DFT (r2SCAN) gives ZrMo2SiC4 [P3m1] a lowest optical phonon at the zone centre (negative if imaginary) of 85.01 cm⁻¹.